At the rev-vdW-DF2 level, the dissociation step *Mo(CH<sub>2</sub>CHCH<sub>2</sub>)(CO) → *Mo(CO) + *CH<sub>2</sub>CHCH<sub>2</sub> on the (110) facet of Mo (remark: this method missed its lab check) shows an activation energy (E<sub>a</sub>) relative to the adsorbed reactant state of 0.62 eV. At the r2SCAN+rVV10//rev-vdW-DF2 level, the reaction RuCp2* → Ru(cyclo[CCHCHCHCH])(Cp)* + H* on Ru(0001) precovered with 3.8 NH per nm² (slab cell with a surface area of 1.59 nm²) (remark: the same calculation in rev-vdW-DF2 missed its lab check on clean surfaces' barriers) shows an activation energy (E<sub>a</sub>) relative to the adsorbed reactant state of 0.32 eV. At the r2SCAN+rVV10//rev-vdW-DF2 level, the reaction Al(N(CH3)3)* → Al* + N(CH3)3* on Rh(111) precovered with 11.9 AlF per nm² (slab cell with a surface area of 1.01 nm²) (remark: the same calculation in rev-vdW-DF2 missed its lab check on clean surfaces' barriers; the layer rearranges into a higher form than its reference, and a lower one may exist; the search may have missed a lower arrangement of the layer; only an estimate, as no saddle converged; the slab's lower magnetic state isn't used) shows an activation energy (E<sub>a</sub>) relative to the adsorbed reactant state of 0.42 eV and a reverse barrier height, E<sub>b</sub>,rev, from products at infinite separation on the surface of 0.26 eV.